- gas-phase AlF3···SiCl4 adduct formed prior to ligand exchange to AlClF2 and SiCl3F, multiplicity = 1: PW6B95-D3(BJ)//ωB97X-D3(BJ) (remark: not checked against measurements) enthalpy at 298 K relative to the separated reactants -43.3 kJ/mol